DFT results

transition-state theory on rev-vdW-DF2//r2SCAN+rVV10 (no better than guessing on published processes) gives the initial uptake of tricarbonyl(trimethylenemethane)ruthenium after the inhibitor hexanethiol (100 Pa; a full layer wherever it stays) on bare TiN(100) surface relative to an amorphous Si3N4 surface with NH2 and NH densities of 4.3 and 4.3 nm⁻² (precursor at 10 Pa) (remark: this method missed its lab check on sticking probabilities; first steps on ideal surfaces, not a film's selectivity; one patch of a glass that a learned potential made; the limits are for a further step that takes 1 s or no time; the slab has a lower form; this approach missed its lab check on selectivity; uptake on Si3N4 is rough; uptake on TiN(100) may be too low) a lower limit of log10 of the uptake rate on TiN(100) over that on Si3N4 (150 °C) of -76.5, a lower limit of log10 of the uptake rate on TiN(100) over that on Si3N4 (250 °C) of -62.3, a lower limit of log10 of the uptake rate on TiN(100) over that on Si3N4 (350 °C) of -52.6, a upper limit of log10 of the uptake rate on TiN(100) over that on Si3N4 (150 °C) of -71.3, a upper limit of log10 of the uptake rate on TiN(100) over that on Si3N4 (250 °C) of -56.7 and a upper limit of log10 of the uptake rate on TiN(100) over that on Si3N4 (350 °C) of -48.0.